antimony-doped anatase TiO<sub>2</sub> (I41/amd), 1.56% Ti-site substitution, 4.6×10²⁰ cm⁻³, regular array of uncharged dopant atoms, r2SCAN-optimized cell of the undoped host, site point group -42m
functional: r²SCAN
remark: not checked against measurements
average Sb nearest-neighbor distance: 1.965 Å
smallest first-neighbour distance around antimony: 1.958 Å
max. Sb NN distance: 1.980 Å
Sb off-center displacement: 0.00 Å
mean NN distance d<sub>NN</sub> of the replaced atom (undoped host): 1.951 Å